DFT results

crystal & space group & method & me* [m_e] \\
\hline
hexagonal tungsten silicide & P6_222 & HSE06 with spin-orbit coupling where it matters, over all directions & 0.43 \\
TiSnO4 & Cmmm & r²SCAN+rVV10, without spin-orbit coupling, over all directions & 0.80 \\
GaAl3N4 & Pm & r²SCAN, without spin-orbit coupling, over all directions & 0.30 \\
wurtzite aluminium nitride & - & r²SCAN, without spin-orbit coupling, over all directions & 0.32 \\